When the etch step (*Si)2(*SiH)SiF + HF(g) + NH3(g) → (*Si)2SiF2 + *SiH2 + NH3(g) (HF breaking the Si-Si dimer bond, with NH3 as the proton's relay) on silicon (100)-(2×1) with a single hydrogen on each dimer atom (1.18 nm² cell) is calculated with ωB97M-V//r2SCAN+rVV10 with a CCSD(T) cluster correction (remark: not checked against measurements), the E_ads of both molecules together before reaction (negative if bound) is -0.86 eV, the energy of reaction between the separated reactants and the separated products is -1.57 eV, the ΔE_rxn (separated reactants → adsorbed products, before desorption) is -1.79 eV and the ΔE_des of the gaseous product is 0.21 eV.
We ran HSE06-D3(BJ)//r2SCAN+rVV10 with a ωB97M-V cluster correction on the etch step (*O)2SiF2 + H2O(g) + H2O(g) → (*O)SiF2(OH) + *OH + H2O(g) (H2O breaking the Si-O back bond, with a second H2O as the proton's relay; once the site has reacted with 1 HF) on a-SiO2 (4.1 OH/nm²) (at the Si that starts bonded to F at 1.57, F at 1.58, O at 1.60 and O at 1.61 Å, whose 1.61 Å bond breaks, 1.45 nm² cell) (remark: not checked against measurements; one patch of a glass that a learned potential made; one site of one small amorphous model; the surface is metastable, as it has a lower form) and found that its energy of co-adsorption of both molecules prior to reaction (exothermic negative) is -1.37 eV and its net energy change from isolated reactants to isolated products is -0.45 eV.
We ran HSE06-D3(BJ)//r2SCAN+rVV10 with a ωB97M-V cluster correction on the etch step (*N)2(*NH)SiF + HF(g) + H2O(g) → (*N)2SiF2···*NH2 + H2O(g) (HF adding across the Si-N back bond (to *NH), with H2O as the proton's relay) on β-Si3N4(0001) at surface densities of 6.0 F nm⁻² and 6.0 NH nm⁻² (1.50 nm² cell) (remark: not checked against measurements) and found that its energy of co-adsorption of both molecules prior to reaction (exothermic negative) is -0.88 eV, its net energy change from isolated reactants to isolated products is 0.28 eV, its ΔE (separated reactants → adsorbed products) is 0.01 eV and its desorption energy E_des of the volatile product is 0.27 eV.
We ran RPBE//r2SCAN+rVV10 on the etch step (*Ge)2(*GeH)GeH + HF(g) + H2O(g) → (*Ge)2GeHF + *GeH2 + H2O(g) (HF breaking the Ge-Ge dimer bond, with H2O as the proton's relay) on Ge(100)-(2×1), with one H on each dimer atom (1.28 nm² cell) (remark: not checked against measurements) and found that its energy of co-adsorption of both molecules prior to reaction (exothermic negative) is -0.22 eV, its net energy change from isolated reactants to isolated products is 0.00 eV, its ΔE (separated reactants → adsorbed products) is 0.00 eV and its desorption energy E_des of the volatile product is 0.00 eV.